DFT results

(101) face of alpha-cristobalite SiO₂ carrying 4.9 hydroxyls per square nanometre as single silanols, Sn atom (in a molecule with no bond to the surface; bonded to 4 N) of intact adsorbed Sn(NMe2)4, adsorbed at a surface density of 0.61 × 10¹⁴ per cm²
functional: HSE06 ΔSCF on r2SCAN+rVV10 geometries
remark: its lab check passed, but had no case like this; its calibration, in a metal, may not carry over
EB(Sn 3d5/2) (adsorbate-free surface E_vac = 0, calibrated to one experimental line): 492.87 eV